* orthorhombic Pb3SeO6 (Cmcm), pressure: 1.5 GPa: r2SCAN+rVV10 electron effective mass m* 0.52 m₀